Compound	System	Functional	Remark	E_mix (reference: In3GaSe4 and In3GaS4 sheets of the same type) [meV per atom]
In6Ga2Se3S5	sheet	r2SCAN+D4	doubtful: it includes the strain energy of another functional's geometry	-2.506
Ga1 In3 S1 Se3	free-standing 2D crystal	DFT-LDA	-	0.693